DFT results

Ba2ThRuO6 (space group C2/m) by r2SCAN -> net magnetization 0.0 μB/atom
Mg-Zr-Co compound MgZr2Co2 (space group No. 127) by r2SCAN -> net magnetization 0.0 μB/atom